crystal & method & r‡(C–C), breaking bond [Å] & imaginary frequency of the transition state (magnitude, rigid slab) [cm⁻¹] & net charge on the adsorbate at the saddle point (Bader partitioning) [e] & zero-point energy contribution to the forward activation barrier [eV] \\
\hline
surface reaction CH$_{2}$CHCH_ads → C$_{2}$H$_{2}$_ads + CH$_{2}$_ads on NiAl(100), Al termination & rev-vdW-DF2 & 2.06 & 404 & -2.88 & -0.07 \\
CCCHCHCC* → CCHCHCC* + C* on Ir(100) & rev-vdW-DF2 & 2.22 & 396 & -1.08 & -0.05 \\